Computed values

Crystal, Space group, System, Theory, Remark, Result
InGaZnO4, "P2/m, No. 10", "(O_i–Mg_Zn) defect complex, Ga and Zn ordered in rows, charge +1, spin 1/2, about Cs symmetry, nucleus: Mg with 6 O at 1.97 to 2.13 Å, part of the defect, 2.12 Å from the atom with the most spin", r2SCAN on HSE06 geometries, -, C_Q(²⁵Mg) 4.66 MHz; N↑ − N↓ in the atom's Voronoi cell -0.004 electrons
diamond cubic Si, -, "Mg_Si, charge +1, spin 3/2, about Td symmetry, nucleus: Mg with 4 Si at 2.59 to 2.62 Å, part of the defect and with the most spin", HSE06, -, C_Q(²⁵Mg) 0.00 MHz; N↑ − N↓ in the atom's Voronoi cell 0.344 electrons; PAW-sphere s spin population of the atom -0.006 electrons; net p-electron spin within the atom's projector augmented-wave sphere 0.059 electrons; d-orbital spin population in the atom's PAW sphere 0.010 electrons
wurtzite ZnO, "P6_3mc, No. 186", "(V_Zn–Mg_Zn) defect complex, charge -1, spin 1/2, about Cs symmetry, nucleus: Mg with 4 O at 1.88 to 1.98 Å, part of the defect, 3.36 Å from the atom with the most spin", PBEsol on HSE06 geometries, -, C_Q(²⁵Mg) -6.25 MHz; N↑ − N↓ in the atom's Voronoi cell 0.000 electrons
alpha-quartz SiO2, "P3_221, No. 154", "(Mg_Si–F_O) defect complex, charge 0, spin 1/2, about C1 symmetry, nucleus: Mg with 3 O at 1.82 to 1.99 Å and 1 F at 1.95 Å, part of the defect, 1.99 Å from the atom with the most spin", r2SCAN on HSE06 geometries, "HSE06, which gave the structure, may spread the hole too far", C_Q(²⁵Mg) -22.9 MHz; N↑ − N↓ in the atom's Voronoi cell -0.008 electrons
B1 MgO, -, "V_Mg, charge +2, spin 2, about D4h symmetry, nucleus: Mg with 6 O at 2.06 to 2.11 Å, 4.74 Å from the atom with the most spin, mean of 2 alike", DD-PBE0 on HSE06 geometries, "HSE06, which gave the structure, may spread the hole too far", C_Q(²⁵Mg) -1.69 MHz; N↑ − N↓ in the atom's Voronoi cell 0.002 electrons
beta-Si3N4, -, "(V_N–Mg_Si) defect complex, charge -2, spin 1/2, on the N site with 3 Si at a mean 1.73 Å, about Cs symmetry, nucleus: Mg with 3 N at 1.99 to 2.00 Å, part of the defect, 2.72 Å from the atom with the most spin", r2SCAN on HSE06 geometries, -, C_Q(²⁵Mg) 2.96 MHz; N↑ − N↓ in the atom's Voronoi cell 0.081 electrons
4H-SiC, -, "(V_Si–Mg_Si) defect complex, 4H polytype, charge +1, spin 3/2, on the quasi-cubic site of Si and the quasi-cubic site of Si, about C1 symmetry, nucleus: Mg with 4 C at 2.10 to 2.49 Å, part of the defect, 3.6 Å from the atom with the most spin", PBEsol on HSE06 geometries, a state with opposed spins is lower; the ground state is unsure, C_Q(²⁵Mg) -13.2 MHz; N↑ − N↓ in the atom's Voronoi cell 0.046 electrons
corundum (Al2O3), -, "(H_i–Mg_Al) defect complex, charge +1, spin 1/2, about C1 symmetry, nucleus: Mg with 6 O at 1.89 to 2.22 Å, part of the defect, 3.34 Å from the atom with the most spin", HSE06, this charge is never the stable one, C_Q(²⁵Mg) 14.3 MHz; EFG asymmetry (V_xx − V_yy)/V_zz 0.32; N↑ − N↓ in the atom's Voronoi cell -0.001 electrons